Within WC, Zr₂Hf₂C₃N (I4/mmm) (remark: doubtful: it includes the strain energy of another functional's geometry) is found to have a mixing energy relative to ZrHfN₂ and ZrHfC₂ in the P4/mmm structure of -43.94 meV atom⁻¹.